First-principles data

When orthorhombic WNi$_{2}$Si$_{3}$ in Pmc2$_{1}$ (+1.5% (100) biaxial strain, out-of-plane dimension fixed) is calculated with DFT-PBEsol, the calculated VBM–CBM gap is 0.0 eV.

When RuF2I2 in Cmmm is calculated with r2SCAN+rVV10, the net spin moment is 0.0 μB/atom.